Simulation summary

pristine C54 TiSi2(001), surface Ti atom (bonded to 8 Si, and to Cl of the adsorbate; 0.1 Å above the adsorbate-free surface's top heavy atom; one of 4 alike) beside reacted GeCl4 (split into Ge (on Si) and 4 × Cl (on Ti)), adsorption density 0.64 nm⁻² | r2SCAN ΔSCF on r2SCAN+rVV10 geometries (remark: its lab check passed, but had no case like this; the thin slab distorts; the surface is metastable, as it has a lower form; its calibration, in a metal, may not carry over; other products may be lower) | E_B(Ti 2p3/2) (E_F = 0, calibrated to one experimental line) 454.24 eV
bare, unpassivated (100) TiN, surface Ti atom (bonded to 5 N and H; 0.1 Å below the adsorbate-free surface's top heavy atom; one of 2 alike) beside intact adsorbed SiH2, adsorption density 0.86 nm⁻² | PBEsol ΔSCF on r2SCAN+rVV10 geometries (remark: its lab check passed, but had no case like this; its calibration, in a metal, may not carry over) | E_B(Ti 2p3/2) (E_F = 0, calibrated to one experimental line) 454.78 eV
bare rutile TiO2(110), surface Ti atom (bonded to 4 O, and to 2 F of the adsorbate; 1.2 Å below the adsorbate-free surface's top heavy atom; Ti-O 1.78 to 2.08 Å, Ti-adsorbate F 1.98 to 2.06 Å) beside reacted MoF6 (split into F4MoO (with O from the slab, on O and Ti) and 2 × F (on Ti)), coverage 0.87 per nm² | HSE06 ΔSCF on r2SCAN+rVV10 geometries (remark: its lab check passed, but had no case like this; its calibration, in a metal, may not carry over; other products may be lower; less sure for a transition metal in a compound) | Ti 2p3/2 BE (vs. E_vac of the adsorbate-free surface, one-point calibration to experiment) 464.03 eV